Q: What does PBE+D3(BJ) give for K4HI3 in P4/mmm, #123 (in the unit cell of K4HBr3)?
A: The calculated electronic band gap is 3.79 eV.

Task: estimate the rev-vdW-DF2 result for AlBN2 in P-6m2, #187.
Answer: calculated electronic band gap 2.46 eV

Task: estimate the GGA-PBEsol result for Al2PAs in P-4m2 (+2% uniaxial strain along [110]).
Answer: lattice parameter a 3.970 Å, lattice parameter c 11.07 Å, theoretical density 3.045 g/cc, mean distance to the closest neighbouring atom 2.412 Å, minimum first-shell coordination distance d_min of P 2.390 Å and longest P bond length in the first coordination shell 2.391 Å

Experiment gives unstrained ZnO (P63mc) a band gap of 3.37 eV (300 K).
Q: What does LDA give for wurtzite ZnO (uniaxial [0001] strain of +1.5%)?
A: The calculated minimum direct band gap is 0.981 eV.

Experiment gives Al2Ru (Fddd) a density of 6.206 g/cm³ (X-ray).
Task: estimate the GGA-PBEsol result for Al2Ru in Fm-3m.
Answer: theoretical density 5.242 g/cc, mean distance to the closest neighbouring atom 2.517 Å, lattice parameter a 5.813 Å and ⟨d⟩ from the Ru site to its 8 NNs 2.517 Å

In experiments on Li2SnF6 (P-31m), a = 4.95, c = 4.56 Å (α, Li2ZrF6 type, low-temperature phase).
Q: What does GGA-PBE give for Li2SnF6 in P-31m, #162?
A: The lattice parameter a is 5.045 Å, the lattice parameter c is 4.631 Å, the theoretical density is 4.011 g/cc, the mean distance to the closest neighbouring atom is 2.019 Å, the minimum first-shell coordination distance d_min of Li is 2.056 Å and the longest Li bond length in the first coordination shell is 2.056 Å.

Q: What does LDA give for Ga2TeSe in R3m (-3.6% biaxial strain in the (0001) plane, other dimensions held)?
A: The lowest zone-centre optic mode frequency (negative when imaginary) is 52.78 cm-1.

Task: estimate the LDA result for GaAlP2 in P3m1, #156.
Answer: lattice parameter a 3.813 Å, lattice parameter c 6.281 Å, theoretical density 3.332 g/cc, mean distance to the closest neighbouring atom 2.339 Å, minimum first-shell coordination distance d_min of Al 2.338 Å and longest Al bond length in the first coordination shell 2.358 Å